formula; space group; system; theory; remark; DOS near E_F (about ±0.2 eV) [states/eV per atom]
SrMgAg; Pnma; (001) surface plane, t_film = 8.8 Å; r2SCAN meta-GGA; doubtful; 0.688